Simulation summary

one Si atom on free-standing monolayer 1H-WSe2 with two Se vacancies, one in each face and as close as they can be, where it lands; HSE06-D3(BJ) on r²SCAN+rVV10 geometries (remark: bonds of the sheet break open); calculated HOMO–LUMO gap at the Γ point in a periodic sheet of 79 atoms 1.57 eV
one H atom on suspended monolayer hexagonal BN with a 21.8° tilt boundary composed of pentagon and heptagon rings that has B–B bonds, incident from below and resting where it lands, relaxed defect with inequivalent faces; HSE06-D3(BJ) on r²SCAN+rVV10 geometries (remark: the gap may be that of the cell's other boundary); calculated HOMO–LUMO gap at the Γ point in a periodic sheet of 96 atoms 2.25 eV